Calculations on Ag₂CoBi [Fm3̄m] with GGA-PBE yield a largest spin moment on one atom of 1.480 μB.
Calculations on Mg₃Cd₃P₄ [P4̄2m] with PBE0 yield a theoretical band gap of 1.94 eV.
Calculations on C15 ScAl2 [Fd-3m] (+1.5% uniaxial strain along [111], other dimensions held) with r²SCAN yield a density of states within about 0.2 eV of the Fermi level of 0.556 states/eV per atom.
Calculations on Ca₂OCl₂ [Cmmm] with DFT-LDA yield a mean electron effective mass of 0.80 electron masses.
Calculations on LiCd₂Al₂ [P4/nmm] with GGA-PBEsol yield a formation energy of 0.09 eV per atom.
Calculations on BaSrZr2O6 [P4/mmm] with vdW-DF-cx (remark: doubtful: it includes the strain energy of another functional's geometry) yield an energy relative to the I-42m structure of 12.20 meV/atom.
With DFT-LDA, we obtain for Ca3MnO4 [P4/mmm] (remark: not the ground state) a net magnetic moment of 0.62 μB per atom.
Calculations on KY₃S₃TeSe [P6̄] with PET-OMat-S (machine-learned potential) yield a formation energy of -1.39 eV per atom.
With PW91, we obtain for L12 AuCu3 [Pm-3m] (on the lattice of PdCu3) a Poisson's ratio (Hill average) of 0.370, a longitudinal speed of sound in a polycrystal of 4.819 km/s, a transverse speed of sound in a polycrystal of 2.189 km/s and an elastic Debye temperature of 314.6 K. In the lab, unstrained AuCu3 (ordered L1_2, Pm-3m) shows a Debye temperature of 285 K (calorimetric).
With GGA-PBEsol, we obtain for K₂CoI₄ [P2₁/m] a net magnetic moment of 0.43 μB per atom.
With DFT-LDA, we obtain for LiC [Immm] (under biaxial strain of -1.5% in the (100) plane) (remark: doubtful) a hole mass (harmonic mean over directions) of 1.743 m_e.
With MACE-MPA-0 (machine-learned potential), we obtain for Na3SbO3 [I-43m] (at 6 GPa) a volume of 14.2 Å³ per atom.
With GGA-PBE, we obtain for Nb₂S₅ [Cmmm] (remark: without LO-TO splitting) a highest zone-center phonon frequency of 375 cm⁻¹.
Calculations on marcasite-type RuP2 [Pnnm] with r²SCAN yield a formation energy of -0.69 eV per atom.
Calculations on PdNiP [P6̄2m] with GGA-PBE yield a density of states within about 0.2 eV of the Fermi level of 0.671 states/eV per atom.
With MACE-MPA-0 (machine-learned potential), we obtain for EuPtAlGa2 [Imm2] (remark: without LO-TO splitting) a highest zone-center phonon frequency of 274 cm⁻¹.